DFT results

Within HSE06, the (110) surface of HfTiCu (space group P4/mmm) (8.6 Å film) is found to have a work function φ of 4.08 eV.
Within r2SCAN, the (100) surface plane of Cd₂Au₄Ca (space group I4/mmm, No. 139) (10.6 Å film) is found to have a work function φ of 4.56 eV.
Within PBEsol, the (010) surface plane of CuRh₅ (space group C2/m, No. 12) (5.6 Å film) is found to have a work function φ of 5.10 eV.
The (001) surface plane of Al₆Ir₅ (space group Immm, No. 71) (19.0 Å film) was studied in r2SCAN+rVV10 (remark: doubtful: the k-mesh, or the interpolation on it, may be too coarse), where its work function φ equals 4.88 eV.